{"formula": "SiO2 in the amorphous state", "case": "reaction Si-O + H2O → Si-OH + H-O of one molecule with one Si-O bond, attack at the Si of one SiO4 unit, 1.65 Å bond picked for low final-state energy, leaving O shared by 2 Si with a bridging angle of 157°", "xc": "rev-vdW-DF2 on r2SCAN+rVV10 geometries", "remark": "barely checked against measurements; a learned potential made the glass; probably about 0.2 eV too low, to judge by coupled cluster on molecules", "transition-state energy (relative to the free gas and the empty glass) [eV]": 0.50, "activation barrier (from the molecule's lowest state beside the bond) [eV]": 0.41}